When orthorhombic SbNbS$_4$ (space group No. 65) is calculated with DFT-PBEsol, the volume is 22.5 Å³ per atom.

We ran DFT-PBEsol on trigonal Pd$_4$Au$_3$Ag$_2$Cd$_3$ (space group No. 164) and found that its volume is 16.6 Å³ per atom.